crystal; space group; system; functional; remark; result
Si; Fd-3m; Si vacancy at the Lomer edge dislocation, Burgers vector 1/2⟨110⟩, line along ⟨110⟩, glide plane (001), core structure: 5/7 ring, one defect per 15.4 Å of line; HSE06 on r2SCAN geometries; "the same calculation in r2SCAN missed its lab check; the crystal between the cell's cores is strongly sheared"; "binding energy to the dislocation (positive = attractive) at a Fermi level 0.23 eV above the VBM 2.23 eV; binding energy to the dislocation (positive = attractive) at a Fermi level 0.93 eV above the VBM 2.09 eV"
GaAs; F-43m; Ga on As's site at the As core of the 30° Shockley partial, Burgers vector 1/6⟨112⟩, line along ⟨110⟩, glide plane (111), core structure: glide set, with its core atoms paired along the line, one defect per 16.0 Å of line; HSE06 on r2SCAN geometries; "the same calculation in r2SCAN missed its lab check in Si; includes the potential of a charged line, which depends on the cell"; "binding energy to the dislocation (positive = attractive) at a Fermi level 0.12 eV above the VBM 1.37 eV; binding energy to the dislocation (positive = attractive) at a Fermi level 0.93 eV above the VBM 1.27 eV"